Simulation summary

r²SCAN run on orthorhombic Li4Sn in Imma finished: crystal density = 2.62 g/cm³, cohesive energy Ec = 2.22 eV/atom, DOS(EF) = 0.26 per eV per atom
r2SCAN+rVV10 run on tetragonal CsMg2Mn2As3 in P4mm finished: crystal density = 4.30 g/cm³, energy above the convex hull of competing phases = 16 meV atom⁻¹, cohesive energy Ec = 3.25 eV/atom
PBE run on trigonal La2PoI2 in P-3m1 finished: crystal density = 5.63 g/cm³, cohesive energy Ec = 4.06 eV/atom, DOS(EF) = 0.65 per eV per atom
r²SCAN run on orthorhombic CoOsO4 in Cmmm finished: crystal density = 8.99 g/cm³, energy above the convex hull of competing phases = -18 meV atom⁻¹, cohesive energy Ec = 5.24 eV/atom, DOS(EF) = 0.26 per eV per atom
PBE run on hexagonal SmPd2Sn in P63/mmc finished: crystal density = 9.45 g/cm³, DOS(EF) = 0.54 per eV per atom
r2SCAN+U run on KFeIr2O8 in P2/c finished: crystal density = 6.65 g/cm³, energy above the convex hull of competing phases = 54 meV atom⁻¹
r2SCAN+U run on monoclinic iron difluoride in P2/m finished: crystal density = 4.22 g/cm³, energy above the convex hull of competing phases = 52 meV atom⁻¹; vs measured: FeF2 (rutile, P42/mnm): density = 4.28 g/cm³
r²SCAN run on rhombohedral potassium bromate in R3m finished: crystal density = 2.94 g/cm³, energy above the convex hull of competing phases = 259 meV atom⁻¹, cohesive energy Ec = 2.69 eV/atom; vs measured: density = 3.3 g/cm³